Calculations on the reaction Ta-O-H* + GaMe3 → Ta-O-GaMe2* + CH4 (next cycle's ligand exchange; following O-H* + TaCl5 → O-TaCl4* + HCl and then O-TaCl4* + H2O → O-TaCl3(OH)* + HCl and then O-TaCl3(OH)* + H2O → O-TaCl2(OH)2* + HCl and then O-TaCl2(OH)2* + H2O → O-TaCl(OH)3* + HCl and then O-TaCl(OH)3* + H2O → O-Ta(OH)4* + HCl; the grafted Ta is bonded to one O and one OH of the surface) on α-cristobalite SiO2(101) surface with 4.9 single silanol groups/nm² (in-plane supercell area of 1.63 nm²) with transition-state theory on r2SCAN+rVV10 (remark: this method missed its lab check on barriers; other bonds change too) yield a log10 of the number of barrier crossings per second per free site from the gas at 1 Torr and 200 °C of 3.1, a log10 of the number of barrier crossings per second per free site from the gas at 1 Torr and 300 °C of 2.4, a log10 of the number of barrier crossings per second per free site from the gas at 1 Torr and 400 °C of 2.0, a log10 of the rate constant (s⁻¹) for reaction from the adsorbed state at 100 °C of 3.6, a log10 of the rate constant (s⁻¹) for reaction from the adsorbed state at 200 °C of 5.5 and a log10 of the rate constant (s⁻¹) for reaction from the adsorbed state at 300 °C of 6.6.
With r2SCAN+rVV10, we obtain for perovskite SrZrO3:In,Ta (1 In_Zr + 1 Ta_Zr per 8 f.u.) (space group P-1, lowest-energy configuration sampled, fully relaxed at zero pressure) (remark: not checked against measurements) an effective number of neighbours coordinating zirconium of 6, a Δr_max(Zr) from the ideal site of 0.00 angstrom, an average Ta–ligand bond length of 1.996 angstrom, a shortest bond distance involving tantalum of 1.964 angstrom, an effective number of neighbours coordinating tantalum of 6 and a Δr_max(Ta) from the ideal site of 0.00 angstrom.
With PBEsol, we obtain for the band of the antisymmetric Hf-O stretch of O bonded to three Hf (mixed with the skeletal bend at Hf bonded to seven O; antisymmetric Hf-O stretch of O bonded to two Hf; one mode per cell) at the reacting site before the step (O)2HfCl2* + H2O → (O)2HfCl(OH)* + HCl (earlier: HfCl4 binds at O-H and loses Cl as HCl, then the grafted group loses Cl as HCl to another O-H) on hydroxylated monoclinic HfO2(-111), with 2.3 terminal OH and 2.3 bridging OH per nm² (1.3 nm² cell) (remark: not checked against measurements; less sure, as it couples to atoms that were held) an infrared intensity per cell for polarization perpendicular to the surface of 22 km/mol.
Calculations on a pair made of a substitutional N impurity at the O site and a substitutional Al impurity at the Sc site in cubic Sc2O3 (global-minimum configuration found for each charge state) with r2SCAN (remark: the supercell may bias an open shell's anisotropy; not checked against measurements) yield a lowest (most negative or least positive) strain derivative of the formation energy among defect orientations, (001) biaxial tension, q = 0 of 52 meV/%, a (dE_f/dε_∥)_max over orientations, (001) biaxial strain, tension positive, q = 0 of 106 meV/%, a dE_f/dε for uniaxial stress ∥ [110] (ε > 0 in tension, q = 0, min. over orientations) of 5 meV/% and a strain derivative of the defect formation energy for uniaxial stress along [110] (tensile strain positive), charge state 0, maximum over defect orientations of 40 meV/%.
With r2SCAN molecular dynamics, we obtain for the recoil ejection of O from the surface of monolayer of MoS2, then modified (S replaced by 2 O: 2.9 per nm²) (oxygen at the very top of the slab, attached through 1 O–Mo bond, recoiling perpendicularly outward, 0 K, 1.40 nm² cell) (remark: not checked against measurements) an est. post-escape outward K.E. of O (recoil energy 7.327 eV) of 0.19 eV and an est. post-escape outward K.E. of O (recoil energy 9.142 eV) of 2.29 eV.
Calculations on the reactant complex of the gas-phase protolysis Ti(N(CH3)2)2Cl2 + CH3OH → Ti(N(CH3)2)(CH3O)Cl2 + HN(CH3)2 (singlet state) with r2SCAN-D4//ωB97X-D3(BJ) (remark: not checked against measurements) yield an enthalpy relative to the separated reactants at 298 K of -39.1 kJ mol⁻¹.
With PBEsol, we obtain for the band of the symmetric stretch of H bonded to Ge and Si (one mode per cell) at the reacting site after the step Ge2H6(g) → Ge2H5* + H* (at the two atoms of one dimer (bare Si and bare Ge)) on clean Si(001)-(2×1) surface (in-plane cell area of 2.4 nm²) (remark: not checked against measurements; the product may have lower forms; rough, from few k-points) an in-plane infrared intensity Ix + Iy per cell of 56 km/mol.
With rev-vdW-DF2//r2SCAN+rVV10, we obtain for the reaction OH* → O* + H* (ligand's decomposition on a metal; following H2O → OH* + H) on bare Co(0001) (0.84 nm² cell) (remark: not checked against measurements) an activation energy Ea of 0.99 eV and an activation energy of the reverse reaction of 1.13 eV.
Calculations on the reaction TiCpCl3* → TiCpCl2* + Cl* on Al-terminated Al3Ti(110) precovered with 7.1 CH3 per nm² (in-plane cell area 1.4 nm²) with harmonic transition-state theory on rev-vdW-DF2 (remark: this method missed its lab check on clean surfaces' barriers; an adsorbed state may be short-lived; the layer has a lower arrangement that the search missed; the saddle has no imaginary mode on a rigid slab; the program warned about an electronic state; the search may have missed a lower arrangement of the layer; the layer is metastable; may be too fast, as any rise to the separated fragments isn't counted) yield a 200 °C forward rate constant, log10(k/s⁻¹) of 2.7, a 300 °C forward rate constant, log10(k/s⁻¹) of 4.5 and a 400 °C forward rate constant, log10(k/s⁻¹) of 5.7.
Calculations on the product complex of the gas-phase protolysis Hf(N(CH3)2)4 + (CH3)2NNH2 → Hf(CH3N(CH3)NH)(N(CH3)2)3 + HN(CH3)2 (singlet state) with PBE0-D3(BJ)//ωB97X-D3(BJ) (remark: not checked against measurements) yield an enthalpy relative to the separated reactants at 298 K of -78.1 kJ mol⁻¹.
Calculations on a layer of atomic N on the Si-terminated hexagonal MoSi2(10-11) surface (N areal density 5.6 atoms nm⁻²) with BEEF-vdW on rescaled rev-vdW-DF2 geometries (remark: the same calculation in rev-vdW-DF2 missed its lab check on pure metals; the layer reconstructs the surface, and other reconstructions may be lower; metastable, as a structure with another adatom moved lies lower) yield an integral adsorption energy per N atom relative to gaseous NH3 − 3/2 H2, negative if exothermic of 0.21 eV.
With r2SCAN, we obtain for near-interface V_O, SiO2 on the polar faces of Al0.25Ga0.75N (a-SiO2/Al0.25Ga0.75N(000-1) N-face, interface 2, 5.8 Å into the a-SiO2, site bonded to 2 Si, EF = E_VBM(Al0.25Ga0.75N), O2 molecule reference) (remark: one site in one model; a nearby site is lower; a lower state of another sort isn't counted; not checked against measurements) an E^f (q = +1) of 4.72 eV.
With harmonic transition-state theory on r2SCAN+rVV10//rev-vdW-DF2, we obtain for MoO2Cl2(ads) → MoO2Cl(ads) + Cl(ads) on Mo(110) at an Al precoverage of 14.3 nm⁻² (in-plane cell area 1.12 nm²) (remark: the same calculation in rev-vdW-DF2 missed its lab check on clean surfaces' barriers; it may split as it lands; may be too fast, as any rise to the separated fragments isn't counted) a 200 °C forward rate constant, log10(k/s⁻¹) of 4.8, a 300 °C forward rate constant, log10(k/s⁻¹) of 6.2 and a 400 °C forward rate constant, log10(k/s⁻¹) of 7.2.
Calculations on SiH3CH3/Si-terminated Mo3Si(110) with an C precoverage of 11.1 nm⁻² (in-plane cell area 1.35 nm²) with rev-vdW-DF2 (remark: the surface itself rearranges; the layer rearranges into a lower form than its reference; an adsorbed state may be short-lived; it may split as it lands; the layer has a lower arrangement that the search missed; may include a further rebuilding of the surface) yield a C–H bond length in the adsorbate of 1.10 angstrom, a C–Si bond length in the adsorbate of 1.87 angstrom and a longest Si–H bond in the adsorbed species of 1.53 angstrom.
With r2SCAN, we obtain for an O atom (bonded to 3 In; 3.11 Å from the defect) at an O vacancy with one H 2.8 Å away (charge -1; as H on metal; the missing O was bonded to 3 In; the metals nearest to the vacant site are In at 1.9 Å, In at 2.0 Å, In at 2.5 Å, In at 3.1 Å and In at 3.2 Å) in a-In–Ga–Zn–O with cation ratio In:Ga:Zn = 4:2:3 (remark: not checked against measurements; a learned potential made the glass; metals trap two of the electrons, and in HSE06 such forms are almost never as stable as charge +1; without the cell's charged background, about 0.2 eV higher per unit of positive charge; with the core hole its sign may differ) an O 1s XPS binding energy shift (initial-state approximation) referenced to the mean of all O sites in the defect-free film of -0.35 eV and an initial-state O 1s core-level binding energy shift relative to the same atom in the defect-free structure of -0.02 eV.
Calculations on an ordered monolayer of the carboxylic acid C9H18O2 (R-COOH → RCOO* + ½ H2, R = octyl) on bare (110) surface of RuAl (molecules packed at 3.99 per nm², 1 to a cell) with rev-vdW-DF2 (remark: r2SCAN+rVV10's magnetism here may be an artefact) yield a number of tail bonds in the gauche conformation of 0 per cell, an average number of molecule–surface bonds of 2 per molecule, an adsorbate–substrate bond distance r(O–Al) of 1.92 angstrom and an adsorbate–substrate bond distance r(O–Ru) of 2.13 angstrom.
Calculations on an O atom (neighbours Zn at 2.01 Å (which has 4 O), Zn at 2.01 Å (4 O), In at 2.16 Å (5 O), In at 2.27 Å (6 O)) in amorphous indium zinc oxide with an atomic In:Zn ratio of 1:5 (non-defective cell, melt-quench realization 1, spectrum broadened by 1 eV, photon energies calibrated using the experimental ZnO peak) with r2SCAN with half a core hole (remark: such values missed their lab check; a learned potential made the glass) yield an O K-edge absorption onset at a cross section of 0.25 Mb of 531.46 eV, a centroid energy of the O K-edge absorption spectrum between 528 and 548 eV of 538.42 eV, an energy of the 1st of 2 peaks in the oxygen K-edge X-ray absorption spectrum of 533.8 eV and an absorption peak position E_peak at the O K edge (peak 2 of 2) of 537.7 eV.
With r2SCAN+rVV10, we obtain for a substitutional Cr impurity at the As site in monoclinic As2Se3 in #14 (4e site, 3-fold Se coordination, ⟨d⟩ = 2.42 Å) (remark: this charge state isn't settled) a net atomic charge of Cr from Bader analysis, defect charge state +1 of 1.20 e.
Calculations on hydrolytic Si–N scission mediated by aqueous NH3 in a Si(NHSiH3)2(NH2)-NHSiH3 cluster representing silicon nitride (1 M etchant, 3 more waters treated explicitly, associative channel) with ωB97M-V/C-PCM//B3LYP-D4 (remark: this method missed its lab check; in ωB97M-V/SMD it lies below a neighboring minimum, so is no barrier from that side) yield a TS4 Gibbs energy ΔG referenced to the separate reactants at 25 °C (transfer of hydrogen) of 67.4 kJ mol⁻¹.
Calculations on a substitutional Co impurity at the Ti site in tetragonal SrTiO3 (charge +1, spin 1, about C1 symmetry, nucleus: Co with 6 O at 1.75 to 1.99 Å, part of the defect and with the most spin) with PBEsol on HSE06 geometries (remark: not checked against measurements; a lower, rearranged state exists; some of the distortion may be the host's own) yield a ⁵⁹Co nuclear quadrupole coupling constant of 45.8 MHz.
With HSE06 on r2SCAN+rVV10 geometries, we obtain for wurtzite GaN alloyed with Zn and Ti at 16.7% and 16.7% of the cation sites, respectively ((0001) film, 0% biaxial strain, Ga32Zn8Ti8N48 SQS cell, homogeneous polarization switching via the h-BN-like structure) a computed electronic band gap (at the transition state) of 2.30 eV.
With BEEF-vdW on rescaled rev-vdW-DF2 geometries, we obtain for Ga in place of one Si atom in the top plane of the Si-terminated ZrSi2(021) surface (axes c < a < b) (remark: the same calculation in rev-vdW-DF2 missed its lab check on pure metals) a substitutional impurity formation energy (μ_Ga set by gaseous GaH3 minus 3/2 H2, μ_Si by bulk solid Si) of -1.31 eV and an energy of the impurity at this site relative to the same kind of site 5.6 Å deep (negative means more stable here) of -0.29 eV.
Calculations on an I atom (bonded to 2 Ni of the surface) of reacted TiI4 (split into I2Ti (on Ni and Si), I (on Si) and I (on Ni)) on bare NiSi(010), in the setting Pnma, whose b is the shortest axis (coverage 0.89 per nm²) with r2SCAN ΔSCF on r2SCAN+rVV10 geometries (remark: not checked against measurements; the thin slab distorts; the surface is metastable, as it has a lower form; other products may be lower) yield a core-level I 3d5/2 binding-energy shift (relative to I bonded to Ti in gaseous titanium tetraiodide, after adding the adsorbate-free surface's work function) of -2.55 eV, an initial-state part of the I 3d5/2 shift (relative to I bonded to Ti in gaseous titanium tetraiodide, after adding the adsorbate-free surface's work function) of -0.21 eV and a final-state (screening) part of the I 3d5/2 shift (relative to I bonded to Ti in gaseous titanium tetraiodide, after adding the adsorbate-free surface's work function) of -2.34 eV.
Calculations on antipolar o-ZrO2 (Pbca) with 3.12% of cation sites occupied by Ge and 3.12% by Sn (zero pressure, one Zr30GeSnO64 SQS) with r2SCAN (remark: not checked against measurements) yield a shortest edge length of the pseudo-cubic unit cell of 5.040 angstrom, a median of the three pseudocubic lattice parameters of 5.088 angstrom and a max(apc, bpc, cpc) of 5.251 angstrom.
Calculations on a pair made of a substitutional Zr impurity at the Al site and a substitutional Cl impurity at the O site in alpha-Al2O3 in #167 (q = 0, S = 1, approximate C1 symmetry) with HSE06 (remark: the ground state is unsure) yield a net unpaired spin on all aluminum atoms combined of 0.10 electrons, a net unpaired spin on all chlorine atoms combined of 0.13 electrons, a net unpaired spin on all oxygen atoms combined of 0.49 electrons and a net unpaired spin on all zirconium atoms combined of 1.28 electrons.
Calculations on interstitial H near the interface of amorphous Al2O3 on ZnO(11-20) (1.9 Å from interface 1 in a-Al2O3, bonded to 1 O for q = +1 and to 1 Al for q = -1) with HSE06 (remark: one site in one model; one charge is only metastable; this method missed its lab check; includes rebonding) yield a mass-weighted distortion ΔQ (+1/-1) of 9.7 amu^½ Å.
Calculations on a substitutional Hg impurity at the Ge site in rutile GeO2 in #136 (charge -1, spin 1/2, about D2h symmetry, nucleus: O with 3 Ge at 1.87 to 1.90 Å, 4.46 Å from the atom with the most spin, mean of 8 alike) with DD-PBE0 on HSE06 geometries yield a Fermi contact hyperfine coupling a_iso of ¹⁷O of -1.91 MHz, a ¹⁷O anisotropic hfi parameter (A∥ − a)/2 of -1.47 MHz, a ¹⁷O nuclear quadrupole coupling e²Qq/h of 8.05 MHz and an atomic spin population (Voronoi partitioning) of 0.007 electrons.
With r2SCAN, we obtain for a Ga atom (with a share of the trapped electrons; neighbours O at 1.96, 1.97 and 1.97 Å; nearest metal Zn at 2.41 Å; 2.56 Å from the defect) at interstitial H (charge -1; as a hydroxyl; nearest metals Zn at 2.4 Å, Ga at 2.5 Å, Ga at 2.6 Å, Zn at 2.7 Å and Ga at 3.0 Å) in amorphous gallium zinc oxide with an atomic Ga:Zn ratio of 1:1 (remark: a learned potential made the glass; metals trap two of the electrons; includes a lasting rearrangement of the glass) a ns(defect) − ns(no defect) within the same atom's sphere of 0.14.
With r2SCAN + T-matrix, we obtain for a substitutional Nb impurity at the Si site in 4H-SiC (4H polytype, quasicubic silicon site, +1 charge state) (remark: not checked against measurements; the defect's scattering is probably a little low; a charged defect's resonance can depend on the cell's size) a lowest frequency of resonant phonon scattering, identified from phase shifts, sharp or broad of 4.7 THz.
Calculations on a C atom (bonded to 3 H and O; C-O 1.40 Å) of intact adsorbed Al(OMe)3 on bare Cu(111) (coverage 1.14 per nm²) with r2SCAN ΔSCF on r2SCAN+rVV10 geometries (remark: its lab check passed, but had no case like this) yield a C 1s core-level binding energy relative to EF (calibrated against one experimental peak) of 285.75 eV.
Calculations on V_O near the interface of orthorhombic HfO2 with its (100) face on amorphous SiO2 (distance into orthorhombic HfO2 from interface 2: 5.7 Å, site with 3 Hf bonds) with HSE06 (remark: one site in one model; shallow levels aren't counted; a nearby site is lower; a lower state of another sort isn't counted) yield a stable charge state with the Fermi level at the VBM of orthorhombic HfO2 of 2 e and a stable charge state with the Fermi level at the CBM of orthorhombic HfO2 of -2 e.
Calculations on a substitutional Zn atom in cubic diamond (C) (charge -1, spin 1/2, about C3v symmetry, nucleus: C with 3 C at 1.49 to 1.51 Å and 1 Zn at 1.78 Å, 2.93 Å from the atom with the most spin, mean of 3 alike) with r2SCAN on HSE06 geometries (remark: in a test radical the isotropic part was over 25% off the all-electron value) yield an isotropic ¹³C hyperfine coupling constant of 6.35 MHz and a ¹³C anisotropic hyperfine parameter b (A∥ = a + 2b) of 6.52 MHz.